With DFT (LDA), we obtain for a neutral missing yttrium atom (VY) (site 2 of 4) in Y4ScSe7 (Cm) (36-atom cell, chemical potentials of the pure elements) (remark: doubtful: it includes the strain energy of another functional's geometry) an E_f of 3.53 eV.
Calculations on a neutral Si-on-Cu antisite in Cu2MnSiS4 (Pmn21) (32-atom cell, from the pure elements) with DFT (PBEsol) yield an E_f of 2.09 eV.